According to the study of adsorption in the RPA (on RPBE's orbitals and r²SCAN's structures), the (100) surface of PtBiSb (P213) (sites: 2) has an adsorption energy of CO in the RPA of -0.51 eV.
At the r2SCAN level, Cd4S7 (R3) shows a binding energy of a hydrogen-like donor of 79.8 meV, an orbital radius of a hydrogen-like donor of 7.9 Å and a static permittivity that screens a point charge of 11.7.
At the r²SCAN+U level, FeAl8As9O36 (C2, no. 5) shows a bulk modulus of 34 GPa.
According to HSEsol, LiMgOF (P4/mmm) has a magnetic moment of 0.00 μB/atom.
According to HSE06, as a correction to r²SCAN, the (110) surface of pyrochlore Sc2Si2O7 (Fd-3m) (against: GaAs) has an ionisation energy by HSE06 of 7.54 eV and an electron affinity by HSE06 of 1.86 eV.
According to r2SCAN, AlSi2C2N (Cmc2_1, no. 36) has a magnetic moment of 0.00 μB/atom.
At the r²SCAN+rVV10 level, InZnBiOF6 (P2_1/c, no. 14) shows a formation energy of -2.49 eV/atom.
According to r²SCAN+U, Ni3Ca2O8 (C2/m, no. 12) has an elongation of the equilibrium shape of 1.26, a flatness of the equilibrium shape of 1.17, a share of the equilibrium shape on its main form of face of 46 %, a mean surface energy of the equilibrium shape of 1.31 J/m², a formation energy of a 5 nm particle of -1.470 eV per atom and a sphericity of the equilibrium shape of 0.90.
According to GW (G0W0@HSE06), GaCuSrBaO3Se (P4/nmm, no. 129) (start: HSE06) has a theoretical band gap of 2.11 eV.
According to r2SCAN, Mn3La4O12 (Cmce, no. 64) has a formation energy of -2.94 eV/atom.
According to r²SCAN+U, V4Ag11O16 (P1, no. 1) has a bulk modulus of 58 GPa.
At the HSE06 level, Ti16Ge8O47Se (P1, no. 1) shows a theoretical least direct gap of 4.29 eV, a theoretical band gap with spin-orbit coupling of 4.28 eV, a density of 2.55 g/cm³ and an energy above competing phases of 56 meV/atom.
According to PBEsol, Bi18In4BeZr30N (P31m, no. 157) has a formation energy of -0.51 eV/atom.
At the r²SCAN+rVV10 level, NaKSbAsF10 (P1, no. 1) shows a formation energy of -2.66 eV/atom.
According to HSE06, Cr3MnNa3S8 (R-3m, no. 166) has a theoretical band gap of 0.83 eV.
According to r²SCAN+rVV10, the (131) surface of (CO2)(TeF6)2 (C2/m) has a surface energy of 0.12 J/m2.
According to r2SCAN, Tl5Rh6Ta (Cmmm, no. 65) has a volume of 17.5 Å³/atom.
According to r2SCAN, the (10-13) surface of Pd3Zr (P6_3/mmc, no. 194) has a surface energy of 1.86 J/m2.
According to r²SCAN+rVV10, BiSbO3 (Pnma, no. 62) has a formation energy of -1.40 eV/atom.
According to r²SCAN+U, FeSm2LiO6 (P2_1/c, no. 14) (remark: 4f moments left out) has a magnetic moment of 0.00 μB/atom.
According to r²SCAN+rVV10, Mo6Li3Te8 (P1, no. 1) (non-spin-polarized) has a theoretical band gap of 0.00 eV.
At the r2SCAN level, the (31-1) surface of Li2SrBr4 (C2/m) shows a surface energy of 0.19 J/m2.
At the r2SCAN level, Hg3Nb3Ta12N7 (P-31m, no. 162) shows a density of 14.53 g/cm³, an energy above competing phases of 102 meV/atom, a cohesive energy of 6.76 eV/atom and a states at Fermi level of 0.31 per eV per atom.
According to r2SCAN, W7SnCa23PoO48 (P-1, no. 2) has a shear modulus of 68 GPa and a Young's modulus of 173 GPa.
At the r²SCAN+rVV10 level, the (10-12) surface of Mg2SeS (P-6m2) shows a surface energy of 0.84 J/m2.
According to r²SCAN+rVV10, ScSbO4 (Pnc2, no. 30) has an electron effective mass of 0.54 m_e.
According to r2SCAN, the (210) surface of SrRhO3 (Pnma) has a work function of 4.80 eV.
According to r2SCAN, the (1-12) surface of DyYGaAlO6 (P-1) (remark: 4f levels left out) has an ionization potential of 6.61 eV.
At the r²SCAN+U level, Mo7WEr8O24 (P1, no. 1) (remark: 4f moments left out) shows a largest atomic moment of 1.68 μB, a magnetisation of 0.00 T and a lead of parallel spins over the best other order of -52 meV per magnetic atom.
According to r2SCAN, HfGe (P2_1/m, no. 11) has a shear modulus of 68 GPa and a Young's modulus of 175 GPa.
According to SCAN, Ac2MgGeO6 (R-3) has a magnetic moment of 0.00 μB/atom.
According to r2SCAN, the (101) surface of ZnSrSe2 (Pnma, no. 62) has a surface energy of 0.41 J/m2.